At the r²SCAN with semicore states level, a Ga atom (bonded to 4 O at 1.83 to 1.88 Å) in reduced-density amorphous InGaZnO₄ (ρ = 5.53 g cm⁻³) (melt-quench model no. 7, without defects) (remark: such values missed their lab check; a learned potential made the glass) shows a quadrupole coupling C_Q of ⁷¹Ga of 19.6 MHz.
At the LAK on r²SCAN geometries level, a Ga atom (bonded to 4 O; 3.73 Å from the defect) at interstitial H (charge -1; as H on metal; nearest metals Zn at 1.7 Å, Zn at 2.1 Å, Ga at 2.5 Å, In at 3.2 Å and Zn at 3.4 Å) in amorphous In-Ga-Zn oxide (In:Ga:Zn = 1:3:2) (remark: such values missed their lab check; a learned potential made the glass; usually not the lowest form at this charge) shows a quadrupole coupling C_Q of ⁷¹Ga of 19.9 MHz.
According to LAK on r²SCAN geometries, a Ga atom (bonded to 4 O; 3.26 Å from the defect) at interstitial H (charge -1; as H on metal; nearest metals In at 1.9 Å, In at 1.9 Å, Ga at 2.7 Å, Ga at 2.8 Å and Ga at 3.3 Å) in amorphous ternary oxide containing indium and gallium in a mole ratio of 1 to 2 (remark: such values missed their lab check; a learned potential made the glass; usually not the lowest form at this charge) has a quadrupole coupling C_Q of ⁷¹Ga of -14.7 MHz.
According to LAK on r²SCAN geometries, a Ga atom (bonded to 4 O; 3.00 Å from the defect) at an O vacancy (charge +2; the missing O was bonded to 3 Ga; nearest metals Ga at 1.9 Å, Ga at 2.1 Å, Ga at 2.3 Å, Ga at 3.0 Å and Ga at 3.1 Å) in amorphous Ga₂O₃ (remark: such values missed their lab check; a learned potential made the glass; includes a lasting rearrangement of the glass) has a quadrupole coupling C_Q of ⁷¹Ga of -20.1 MHz.
At the DFT-r2SCAN level, a Ga atom (with a share of the trapped electrons; neighbours O at 1.89, 1.95 and 2.02 Å; nearest metal Zn at 2.52 Å; 1.55 Å from the defect) at an O vacancy (charge 0; the missing O was bonded to 1 Ga and 3 Zn; nearest metals Zn at 1.5 Å, Ga at 1.5 Å, Zn at 2.0 Å, Zn at 2.3 Å and Zn at 3.4 Å) in amorphous InGaZnO_x (In/Ga/Zn molar ratio 1/3/6) (remark: such values missed their lab check; a learned potential made the glass) shows a quadrupole coupling C_Q of ⁷¹Ga of -18.0 MHz and a field-gradient asymmetry η of 0.40.
According to LAK on r²SCAN geometries, a Ga atom (bonded to 5 O; to 4 O without the defect; 2.44 Å from the defect) at an O vacancy (charge +2; the missing O was bonded to 3 Ga; nearest metals Ga at 1.7 Å, Ga at 2.1 Å, Ga at 2.2 Å, Ga at 2.4 Å and Ga at 3.2 Å) in amorphous In-Ga oxide (In:Ga = 1:5) (remark: such values missed their lab check; a learned potential made the glass) has a quadrupole coupling C_Q of ⁷¹Ga of -9.2 MHz.
At the DFT-r2SCAN level, a Ga atom (bonded to 4 O; 2.90 Å from the defect) at interstitial H (charge +1; as a hydroxyl; nearest metals In at 2.6 Å, In at 2.7 Å, In at 2.7 Å, Ga at 2.9 Å and In at 3.0 Å) in amorphous InGaZnO_x (In/Ga/Zn molar ratio 10/1/1) (remark: such values missed their lab check; a learned potential made the glass; the sign means little, as η is near 1) shows a quadrupole coupling C_Q of ⁷¹Ga of 14.8 MHz and a field-gradient asymmetry η of 0.99.
According to DFT-r2SCAN, a Ga atom (bonded to 4 O; 2.75 Å from the defect) at interstitial H (charge -1; as a hydroxyl; nearest metals Ga at 2.4 Å, In at 2.4 Å, Ga at 2.6 Å, Ga at 2.7 Å and Ga at 3.3 Å) in amorphous InGaZnO_x (In/Ga/Zn molar ratio 1/4/1) (remark: such values missed their lab check; a learned potential made the glass; metals trap two of the electrons, and in HSE06 such forms are almost never as stable as charge +1; includes a lasting rearrangement of the glass) has a quadrupole coupling C_Q of ⁷¹Ga of -16.4 MHz and a field-gradient asymmetry η of 0.63.
According to DFT-r2SCAN, a Ga atom (bonded to 5 O at 1.83 to 2.19 Å) in amorphous In-Ga-Zn oxide (In:Ga:Zn = 2:2:1) (defect-free, quenched sample 4) (remark: such values missed their lab check; a learned potential made the glass; the sign means little, as η is near 1) has a quadrupole coupling C_Q of ⁷¹Ga of -11.8 MHz and a field-gradient asymmetry η of 0.99.
According to LAK on r²SCAN geometries, a Ga atom (bonded to 5 O; 3.28 Å from the defect) at an O vacancy (charge +2; the missing O was bonded to 1 In and 2 Ga; nearest metals Ga at 2.6 Å, In at 2.7 Å, Ga at 2.8 Å, Zn at 3.3 Å and Ga at 3.3 Å) in amorphous InGaZnO_x (In/Ga/Zn molar ratio 2/1/2) (remark: such values missed their lab check; a learned potential made the glass) has a quadrupole coupling C_Q of ⁷¹Ga of 14.7 MHz.
According to LAK on r²SCAN geometries, a Ga atom (bonded to 5 O at 1.88 to 2.04 Å) in amorphous In-Ga-Zn oxide (In:Ga:Zn = 4:2:3) (defect-free, quenched sample 4) (remark: such values missed their lab check; a learned potential made the glass) has a quadrupole coupling C_Q of ⁷¹Ga of 9.5 MHz.
At the DFT-r2SCAN level, a Ga atom (bonded to 4 O; 3.15 Å from the defect) at an O vacancy holding one H (charge +1; as H on metal; the missing O was bonded to 3 In; nearest metals In at 2.0 Å, In at 2.1 Å, In at 2.5 Å, Ga at 3.2 Å and In at 3.5 Å) in amorphous ternary oxide containing indium and gallium in a mole ratio of 1 to 1 (remark: such values missed their lab check; a learned potential made the glass) shows a quadrupole coupling C_Q of ⁷¹Ga of 17.9 MHz and a field-gradient asymmetry η of 0.38.
At the LAK on r²SCAN geometries level, a Ga atom (bonded to 4 O; 3.92 Å from the defect) at an O vacancy (charge +2; the missing O was bonded to 1 Ga and 2 Zn; nearest metals Ga at 1.8 Å, Zn at 2.1 Å, Zn at 2.2 Å, Ga at 3.2 Å and Zn at 3.5 Å) in amorphous ternary oxide containing gallium and zinc in a mole ratio of 1 to 1 (remark: such values missed their lab check; a learned potential made the glass) shows a quadrupole coupling C_Q of ⁷¹Ga of 14.8 MHz.